PBEsol ΔSCF on r²SCAN+rVV10 geometries gives a surface O atom (bonded to Si, and to Mg of the adsorbate; 0.3 Å below the adsorbate-free surface's top heavy atom) beside the adsorbed product of the step Mg-O-H* + Hf(NMe2)4 → Mg-O-Hf(NMe2)3* + HNMe2 (earlier: MgCp2 binds at O-H and loses Cp as CpH, then H2O replaces the grafted group's Cp with OH, releasing CpH) on α-cristobalite SiO2(101) with 4.9 single silanols per nm² (coverage 0.61 per nm²) (remark: its lab check passed, but had no case like this; the product may have lower forms) a BE(O 1s) relative to E_vac of the surface prior to adsorption (single-line experimental calibration) of 535.81 eV and an E_B(O 1s) − E_B(substrate O 1s) of -2.13 eV.

r²SCAN ΔSCF on r²SCAN+rVV10 geometries gives an O atom (bonded to S, and to Al of the surface) of intact adsorbed SO2 on bare NiAl (110) substrate (θ = 1.08 nm⁻²) (remark: its lab check passed, but had no case like this) an O 1s binding energy (referenced to the Fermi level, calibrated to one measured line) of 530.90 eV.

RPBE ΔSCF on r²SCAN+rVV10 geometries gives an O atom (bonded to H and C, and to Co of the surface) of intact adsorbed iPrOH on bare Co(0001) slab (θ = 1.19 nm⁻²) (remark: the hole is probably overscreened in this small cell) an O 1s binding energy (referenced to the Fermi level, calibrated to one measured line) of 532.75 eV.

RPBE ΔSCF on r²SCAN+rVV10 geometries gives an O atom (in OH; bonded to H, and to Si and Co of the surface) of reacted CF3COOH (split into OH (on Co and Si) and C2F3O (on Co and Si)) on bare CoSi₂(111) slab whose topmost trilayer is Si–Co–Si (θ = 0.91 nm⁻²) (remark: its lab check passed, but had no case like this; other products may be lower) an O 1s binding energy (referenced to the Fermi level, calibrated to one measured line) of 531.94 eV.